Simulation summary

Within r2SCAN+rVV10, atomic neon (one atom) on free-standing single-layer graphene with one V_C defect (remark: r2SCAN+rVV10 missed its lab check on the few such cases measured) is found to have an adsorption energy E$_{ads}$ in the physisorbed state (negative when bound) of -0.056 eV.
Within RPBE//r2SCAN+rVV10, the reaction Sb2(g) → Sb2* (adsorption of a growth species) on clean AlAs(110) (1.36 nm² cell) (remark: not checked against measurements) is found to have an adsorption energy (negative = exothermic) of -1.03 eV.
Within HSE06-D3(BJ)//r2SCAN+rVV10, the reaction InCH3(g) → InCH3* (adsorption of a growth species) on clean (001) surface of GaAs in the c(4×4)α reconstruction (1.28 nm² supercell) (remark: not checked against measurements; a bond of the slab itself opens) is found to have an adsorption energy E(surface + adsorbate) − E(surface) − E(free adsorbate) of -2.29 eV.
one H2 molecule on free-standing monolayer h-BN with a triangular 16-atom hole (ten B and six N) whose 12 rim atoms are replaced by O (after relaxation the defect differs on its two sides, one called upper) was studied in HSE06-D3(BJ) on r2SCAN+rVV10 geometries (remark: r2SCAN+rVV10 missed its lab check on the few such cases measured), where its adsorption energy E$_{ads}$ (upper-face physisorbed state, negative if bound) equals -0.043 eV.
Within rev-vdW-DF2 on r2SCAN+rVV10 geometries, one N2 molecule on free-standing graphene with a six-atom hole (one ring) (remark: r2SCAN+rVV10 missed its lab check on the few such cases measured; the molecule can also react with the sheet) is found to have an adsorption energy E$_{ads}$ in the physisorbed state (negative when bound) of -0.110 eV.